| Crystal | Space group | Method | Result |
|---|---|---|---|
| Cs2BiWO4(PO4) | Ibca | r²SCAN | mean Bader charge (Cs) 0.90 e; mean Bader charge (Bi) 2.15 e; mean Bader charge (W) 2.90 e; mean Bader charge (P) 3.85 e; mean Bader charge (O) -1.34 e |
| Ti3Mn4Si4 | Immm | r²SCAN | mean Bader charge (Ti) 1.38 e; mean Bader charge (Mn) -0.02 e; mean Bader charge (Si) -1.01 e |
| GaTe | C2/m | r²SCAN+rVV10 | mean Bader charge (Ga) 0.52 e; mean Bader charge (Te) -0.52 e |
| Sr3GaN3 | P6_3/m | r²SCAN | mean Bader charge (Sr) 1.44 e; mean Bader charge (Ga) 1.09 e; mean Bader charge (N) -1.80 e |
| Ca4InAl | C2/c | r²SCAN | mean Bader charge (Ca) 1.23 e; mean Bader charge (In) -2.97 e; mean Bader charge (Al) -1.94 e |
| TlCu4F7 | Immm | r²SCAN+U | mean Bader charge (Tl) 0.91 e; mean Bader charge (Cu) 1.11 e; mean Bader charge (F) -0.76 e |
| BiMg2MnO6 | Cmcm | r²SCAN+U | mean Bader charge (Bi) 1.90 e; mean Bader charge (Mg) 1.76 e; mean Bader charge (Mn) 2.00 e; mean Bader charge (O) -1.24 e |
| Sr2Rh3Cu | R-3m | r²SCAN | mean Bader charge (Sr) 1.27 e; mean Bader charge (Rh) -0.76 e; mean Bader charge (Cu) -0.25 e |
| Cu3SbS4 | P-43m | r²SCAN | mean Bader charge (Cu) 0.56 e; mean Bader charge (Sb) 1.42 e; mean Bader charge (S) -0.77 e |
| NH4InI4 | I4_1/a | r²SCAN+rVV10 | mean Bader charge (N) -1.14 e; mean Bader charge (H) 0.48 e; mean Bader charge (In) 1.19 e; mean Bader charge (I) -0.49 e |
| Nb5Ir | Cmmm | r²SCAN | mean Bader charge (Nb) 0.40 e; mean Bader charge (Ir) -1.99 e |
| CdBeTe2 | Cm | r²SCAN+rVV10 | mean Bader charge (Cd) 0.58 e; mean Bader charge (Be) 1.55 e; mean Bader charge (Te) -1.07 e |
| Sr7Y6F31 | R3 | r²SCAN | mean Bader charge (Sr) 1.74 e; mean Bader charge (Y) 2.31 e; mean Bader charge (F) -0.84 e |
| YSc3Zn8 | P3m1 | r²SCAN | mean Bader charge (Y) 1.49 e; mean Bader charge (Sc) 1.43 e; mean Bader charge (Zn) -0.72 e |
| Cs2PaCl7 | C2/c | r²SCAN+rVV10 | mean Bader charge (Cs) 0.88 e; mean Bader charge (Pa) 2.69 e; mean Bader charge (Cl) -0.64 e |
| KIrBeH6 | P312 | r²SCAN | mean Bader charge (K) 0.84 e; mean Bader charge (Ir) 0.06 e; mean Bader charge (Be) 1.69 e; mean Bader charge (H) -0.43 e |
| Y2Zr3Ge4 | P2_1/c | r²SCAN | mean Bader charge (Y) 1.58 e; mean Bader charge (Zr) 1.26 e; mean Bader charge (Ge) -1.73 e |
| Na3GeSe3 | P2_1/c | r²SCAN+rVV10 | mean Bader charge (Na) 0.86 e; mean Bader charge (Ge) 0.78 e; mean Bader charge (Se) -1.11 e |
| mercury(II) hydroxide nitrate | P2_1/c | r²SCAN+rVV10 | mean Bader charge (Hg) 1.19 e; mean Bader charge (N) 0.89 e; mean Bader charge (H) 0.65 e; mean Bader charge (O) -0.68 e |
| Sr2Pt2In | C2/c | r²SCAN | mean Bader charge (Sr) 1.35 e; mean Bader charge (Pt) -1.33 e; mean Bader charge (In) -0.05 e |
| Fe4Co8Ga3Ge | R-3m | r²SCAN | mean Bader charge (Fe) 0.37 e; mean Bader charge (Co) -0.26 e; mean Bader charge (Ga) 0.22 e; mean Bader charge (Ge) -0.08 e |
| YScAl2 | P4/mmm | r²SCAN | mean Bader charge (Y) 1.31 e; mean Bader charge (Sc) 1.30 e; mean Bader charge (Al) -1.30 e |
| SrCa2Ag6 | P6/mmm | r²SCAN | mean Bader charge (Sr) 1.37 e; mean Bader charge (Ca) 1.42 e; mean Bader charge (Ag) -0.70 e |
| C10H19Cl2N5O2 | P21 | r²SCAN+rVV10 | mean Bader charge (C) 0.60 e; mean Bader charge (H) 0.24 e; mean Bader charge (O) -1.27 e; mean Bader charge (N) -1.30 e; mean Bader charge (Cl) -0.77 e |